Computed values

[r2SCAN ΔSCF on r2SCAN+rVV10 geometries] α-cristobalite SiO2(101) with 4.9 single silanols per nm², O atom (in C6H18N3O3Zr; bonded to H and O; donating an H bond to O) of the adsorbed product of the step O-Zr(NMe2)3* + O3 → O-Zr(NMe2)2(NMeCH2-OOOH)* (earlier: Zr(NMe2)4 binds at O-H and loses NMe2 as HNMe2), coverage 0.61 per nm² (remark: not checked against measurements; the product may have lower forms): initial-state part of the O 1s shift (relative to O bonded to O in gaseous O3) = -1.02 eV